Computed values

We ran r2SCAN on Ba3SSe2 in Immm, no. 71 and found that its calculated band gap is 2.41 eV.